Calculated properties

a-InGaZnO (In:Ga:Zn = 2:1:1), O atom (bonded to 3 In and 1 Ga; 3.62 Å from the defect) at an O vacancy with one H 2.1 Å away (charge -1; as H on metal; the missing O was bonded to 2 In and 1 Ga; the metals nearest to the vacant site are Ga at 1.5 Å, In at 1.7 Å, In at 2.3 Å, Ga at 3.8 Å and In at 3.9 Å) by r2SCAN meta-GGA (remark: such values missed their lab check; a learned potential made the glass; metals trap two of the electrons, and in HSE06 such forms are almost never as stable as charge +1) -> quadrupole coupling C_Q of ¹⁷O 2.92 MHz, field-gradient asymmetry η 0.76
a-InGaZnO (In:Ga:Zn = 4:1:1), O atom (bonded to 1 In, 1 Ga and 1 Zn; 3.97 Å from the defect) at interstitial H (charge -1; as H on metal; nearest metals In at 1.9 Å, In at 2.0 Å, In at 2.7 Å, In at 2.9 Å and In at 3.5 Å) by HSE06 on r2SCAN geometries (remark: such values missed their lab check; a learned potential made the glass; usually not the lowest form at this charge) -> quadrupole coupling C_Q of ¹⁷O 4.34 MHz
amorphous indium zinc oxide with an atomic In:Zn ratio of 2:1, O atom (bonded to 2 In and 1 Zn at 1.98 to 2.16 Å), defect-free, melt-quenched sample 4 by r2SCAN meta-GGA (remark: such values missed their lab check; a learned potential made the glass) -> quadrupole coupling C_Q of ¹⁷O 5.40 MHz, field-gradient asymmetry η 0.40
a-InGaZnO (In:Ga:Zn = 2:3:1), O atom (bonded to 3 Ga; 2.36 Å from the defect) at an O vacancy holding one H (charge -1; as H on metal; the missing O was bonded to 1 In, 2 Ga and 1 Zn; nearest metals Zn at 1.6 Å, Ga at 2.0 Å, Ga at 2.1 Å, In at 2.5 Å and Ga at 2.9 Å) by LAK on r2SCAN geometries (remark: such values missed their lab check; a learned potential made the glass; it may ionize in a larger cell; metals trap two of the electrons, and in HSE06 such forms are almost never as stable as charge +1) -> quadrupole coupling C_Q of ¹⁷O 4.27 MHz
amorphous Ga-Zn oxide (Ga:Zn = 5:1), O atom (bonded to 2 Ga and 1 Zn; 2.49 Å from the defect) at an O vacancy (charge +2; the missing O was bonded to 3 Ga and 1 Zn; nearest metals Zn at 2.3 Å, Ga at 2.4 Å, Ga at 2.5 Å, Ga at 2.6 Å and Ga at 3.2 Å) by HSE06 on r2SCAN geometries (remark: such values missed their lab check; a learned potential made the glass; includes a lasting rearrangement of the glass) -> quadrupole coupling C_Q of ¹⁷O 5.25 MHz
amorphous indium gallium oxide with an atomic In:Ga ratio of 1:5, O atom (bonded to 3 Ga; to 1 In and 3 Ga without the defect; 2.79 Å from the defect) at an O vacancy holding two H (charge +2; as one H on metal and a hydroxyl; the missing O was bonded to 3 Ga; nearest metals Ga at 1.8 Å, Ga at 2.1 Å, Ga at 2.1 Å, Ga at 3.1 Å and Ga at 3.6 Å) by LAK on r2SCAN geometries (remark: such values missed their lab check; a learned potential made the glass) -> quadrupole coupling C_Q of ¹⁷O 5.14 MHz
amorphous gallium zinc oxide with an atomic Ga:Zn ratio of 1:2, O atom (bonded to 2 Ga and 1 Zn at 1.83 to 1.89 Å), defect-free, melt-quenched sample 3 by r2SCAN meta-GGA (remark: such values missed their lab check; a learned potential made the glass) -> quadrupole coupling C_Q of ¹⁷O 5.95 MHz, field-gradient asymmetry η 0.30
amorphous gallium zinc oxide with an atomic Ga:Zn ratio of 2:1, O atom (bonded to 2 Ga and 1 Zn; 3.15 Å from the defect) at an O vacancy holding one H (charge -1; as H on metal; the missing O was bonded to 3 Ga; nearest metals Ga at 1.5 Å, Ga at 1.7 Å, Ga at 2.1 Å, Zn at 3.6 Å and Ga at 3.6 Å) by HSE06 on r2SCAN geometries (remark: such values missed their lab check; a learned potential made the glass; metals trap two of the electrons) -> quadrupole coupling C_Q of ¹⁷O 5.52 MHz